| compound | case | method | Bader charge of the reacting N atom at the transition state [e] | Bader charge of the reacting H atom at the transition state [e] |
|---|---|---|---|---|
| bare Cu(100) | reaction N2H4 → NHNH2* + H* (dissociative adsorption), 1.01 nm² cell | r²SCAN+rVV10 | -0.70 | -0.04 |